Simulation summary

1. Al3CrHg2O8 [R-3m]: PBEsol energy of formation -2.09 eV per atom
2. GeIBr2 [C2/m], at 2 gigapascals: DD-r2SCANH calculated smallest direct gap 4.034 eV
3. SnNiCo2 [P4/mmm], same cell size and shape as Pd2NiSn: PBEsol calculated band gap 0.00 eV
4. InAg2SeS2 [Cc], biaxially strained by +3% in the (001) plane: MACE-MPA-0 (machine-learned potential) volume 26.5 Å³ per atom
5. InTi2N MAX phase, uniaxial strain ∥ [1-100]: -0.8%: PET-OMAD-S (machine-learned potential) volume 14.0 Å³ per atom
6. δ-VPO5, uniaxial strain ∥ [001]: +1%: r2SCAN (remark: without LO-TO splitting) top optical phonon 1207 cm⁻¹
7. AgLiSc2S4 [Ima2], same cell size and shape as Sc2LiAgSe4: TASK calculated band gap 1.78 eV
8. CsTaSb2O8 [C2/m]: PBEsol lowest optical phonon at the zone centre (negative if imaginary) 30.41 cm⁻¹, onset of strong absorption (10 per μm) 3.457 eV, reflectance at 589 nm 12.49 %, refractive index at 589 nm 2.093, extinction coefficient at 589 nm 0.000, refractive index at 193 nm 1.544
9. CoErC [P4_2/mmc]: HSE06 net moment 1.56 μB per atom
10. C6H11Cl3O2 [P2_1/c], at 2 gigapascals: HSE06+D3 calculated smallest direct gap 7.478 eV
11. PtSnVTe6 [Cm]: MACE-MPA-0 (machine-learned potential) volume 28.3 Å³ per atom
12. Sn2Ti3Zr3Si [P-62m]: HSE06 volume 19.7 Å³ per atom
13. Ag8In [I4/mmm]: PBEsol lowest optical phonon at the zone centre (negative if imaginary) 86.31 cm⁻¹
14. YCa3NP2 [Immm]: AM05 calculated smallest direct gap 0.774 eV
15. ordered GaTe0.5S0.5 [P3m1], P3m1 ordering, 17% unlike pairs: rev-vdW-DF2 energy of formation -0.46 eV per atom
16. Ir2Sc4Li [R-3m]: r2SCAN calculated band gap 0.00 eV